First-principles data

Formula	Symmetry	Case	Functional	Remark	Magnetic moment per atom [μB/atom]
CoPd4Al5	P4/mmm	(110) surface, 6.3 Å film	HISS	-	0.1
Co1 Cu1 Pt2 (11-20) surface	R-3m, #166	13.4 Å thick film	DFT-r2SCAN	-	0.6
ZrCo2As2	P4/nmm	-	DFT-r2SCAN	-	0.1
Cr2 Ga1 Se8 V2	Imm2, #44	-	DFT-PBEsol	-	0.4
Co1 O6 Pt2 (10-11) surface	P-31m, #162	12.0 Å thick film	DFT-PBEsol	-	0.3
Cu2 Ni1 Pd1 (11-20) surface	R-3m, #166	3.9 Å thick film	v2-sregTM	-	0.1
Fe2 Mn1 Ni3	Amm2, #38	-	DFT-r2SCAN	-	1.9
Co1 Fe4 Si1 (101) surface	P4/mmm, #123	10.6 Å thick film	N12	-	1.8
NiAu2	I4/mmm	(110) surface, 4.0 Å film	PBEsol+SOC	-	0.2
ZrCoBC	-	(100) film, about 10 Å thick (on the ordered crystal's own axes), with Fe for the outermost Co	DFT-r2SCAN	-	0.1
PtCoGe	-	(010) film, about 9 Å thick (on the ordered crystal's own axes), with Ru for the outermost Co	DFT-HSE06	-	0.5
Al2 Co3 Rh3	Pm, #6	-	DFT-HSE06	-	0.8
Hf2Mn3Fe	-	(10-10) film, about 12 Å thick (on the ordered crystal's own axes), with Ti for the outermost Mn	DFT-PBEsol	-	0.4
EuZnSbF	-	(100) film, about 8 Å thick, with Bi for the outermost Sb	HSEsol	-	1.8
As2 Cr1 (100) surface	C2/m, #12	3.8 Å thick film	rev-vdW-DF2+SOC	-	0.6
Al1 Ni1 Pd1 Rh1 (110) surface	F-43m, #216	4.2 Å thick film	TM	-	0.2
Cr1 Mo3 Nb4 (110) surface	P4/mmm, #123	6.7 Å thick film	DFT-PBEsol	-	0.1
Hf1 Mo1 Nb1 O6 V1	R3, #146	-	DFT-PBEsol	doubtful	0.2
CrNi3S4	P-43m	-	DFT-PBEsol	-	0.0
Ca1 Co1 Sb2 (100) surface	P4/nmm, #129	8.5 Å thick film	HISS	-	0.5
Co3 Ga1 Sc2	P63/mmc, #194	-	r2SCAN+rVV10	-	0.6
Bi1 Cl6 Co1 Tl1 (11-20) surface	P312, #149	13.4 Å thick film	r2SCAN+rVV10	-	0.3
LiMnPt2Sn2	P-4m2	-	HSE12s	-	0.8
Bi1 Fe2 O8 Sb1	Immm, #71	-	r2SCAN+rVV10	not the ground state	0.8
FeCoSb4	P2/m	(110) surface, 11.2 Å film	DFT (LDA)	-	0.0
Co2 Mo1 Pt1 (100) surface	I-4m2, #119	3.7 Å thick film	DFT-r2SCAN	doubtful: the run may have ended in a false, metastable or unconverged electronic or spin state	0.9
Mn1 Sb1 Te1	P3m1, #156	nanosheet, 3 layers thick	DFT (LDA)	-	0.9
Pt3Ni2Al	Cmmm	(010) surface, 5.8 Å film	DFT-PBEsol	-	0.3
Fe2 Ir2 Pt3 Rh2	Cm, #8	-	DFT (LDA)	not the ground state	0.6
Cr1 Mn2 Si1 (110) surface	P4/mmm, #123	7.9 Å thick film	TASK	doubtful	1.7
Fe2PdNi	I4/mmm	(100) surface, 9.0 Å film	DFT-HSE06	doubtful: the cells may be in different spin or electronic states, so their differences needn't come from the stated change	1.9
Mn2ZnC	P63/mmc	(10-10) surface, 9.7 Å film	DFT-HSE06	-	1.6